trigonal copper(I) iodide [#156], sheet, 1-layer slab; r2SCAN+D3(BJ); effective mass of electrons 0.37 m₀